Calculated properties

compound & space group & system & functional & result \\
\hline
As1 Ba2 O6 Y1 & Fm$\bar{3}$m & lattice fixed to that of Ba$_2$ScAsO$_6$ & GW (G0W0 from HSE06) & computed bandgap 6.8 eV \\
In4 N3 Sb1 & Pmm2 & - & r²SCAN+SOC & V/N 19 Å^3/atom \\
Al1 Ir1 & Pm & - & GGA-PBEsol & room-temperature resistivity 24 uOhm cm \\
HfSi3C4 & P-4m2 & - & GFN1-xTB (tight binding) & average electron effective mass 0.78 mₑ \\